First-principles data

| Formula | Symmetry | Theory | G_VRH [GPa] | Young's modulus (Voigt–Reuss–Hill average) [GPa] | C11 [GPa] | C12 [GPa] | C13 [GPa] |
|---|---|---|---|---|---|---|---|
| K2HgGeSe4 | I-42m | PBEsol | 11.05 | 28.59 | 38.54 | 13.90 | 9.60 |